| Compound | Symmetry | System | Theory | Remark | Result | experiment |
|---|---|---|---|---|---|---|
| FeCo7Ni2 | P3m1 | Zn substituting for Co (Zn_Co) (site 3 of 7), dopant: Zn, 14.3% | GGA-PBEsol | - | mean density of states in a window of roughly ±0.4 eV centred on EF 0.938 states/eV per atom; spin polarization near the Fermi level -46.38 %; maximum local spin moment 2.340 Bohr magnetons | - |
| HfTiNi2Ge4 | P4mm | neutral native Ti interstitial (Ti_i), periodic cell with 32 atoms | GGA-PBEsol | - | mean density of states in a window of roughly ±0.4 eV centred on EF 0.636 states/eV per atom | - |
| NbAu6Zn | P4/mmm | - | optB88-vdW | - | mean density of states in a window of roughly ±0.4 eV centred on EF 0.826 states/eV per atom | - |
| B2 IrAl | Pm-3m | Ni substituting for Ir (Ni_Ir), substitution level 1/16 | HSE06 | doubtful | mean density of states in a window of roughly ±0.4 eV centred on EF 0.200 states/eV per atom | - |
| A15 Cr3Pt | Pm-3n | Sn substituting for Pt, 25% Sn | r²SCAN+SOC | - | mean density of states in a window of roughly ±0.4 eV centred on EF 1.090 states/eV per atom | - |
| triiron aluminide | Immm | - | r²SCAN | doubtful: it relaxed to a cell whose proportions differ from the given one's by over 8% | mean density of states in a window of roughly ±0.4 eV centred on EF 0.570 states/eV per atom; spin polarization near the Fermi level -39.90 %; G_VRH 45.82 GPa; VRH Young's modulus 125.5 GPa; maximum local spin moment 2.653 Bohr magnetons; Poisson's ratio νH in the Hill approximation 0.370 | Fe3Al (DO3, Fm-3m): Young's modulus = 140 GPa (listed for Cr-containing Fe3Al (about 5% Cr, minor Mo, Nb, Zr, B)); Fe3Al (bcc, CsCl superlattice): ordered moment = 2.14 μB (for Fe, Fe II site) |
| Co3RhCu4Al8 | Imm2 | - | GGA-PBEsol | - | mean density of states in a window of roughly ±0.4 eV centred on EF 0.153 states/eV per atom; E_mix (ref. RhCuAl2 and CoCuAl2, both Cmme) 4.274 meV atom⁻¹ | - |
| MgNiSi | Pnma | - | GGA-PBEsol | - | mean density of states in a window of roughly ±0.4 eV centred on EF 0.369 states/eV per atom | - |
| ScTa6Nb2 | Immm | - | r²SCAN-L | - | mean density of states in a window of roughly ±0.4 eV centred on EF 1.387 states/eV per atom | - |
| Sc3Au2Cu | P-3m1 | Hf substituting for Sc (next to 4 Au and 4 Cu), 5.56% Hf | r²SCAN | - | mean density of states in a window of roughly ±0.4 eV centred on EF 0.693 states/eV per atom | - |
| Sc4Rh7Ge6 | Im-3m | - | LDA | - | mean density of states in a window of roughly ±0.4 eV centred on EF 0.452 states/eV per atom | - |
| Ti6GeSi2 | P31m | - | r²SCAN | - | mean density of states in a window of roughly ±0.4 eV centred on EF 0.626 states/eV per atom | - |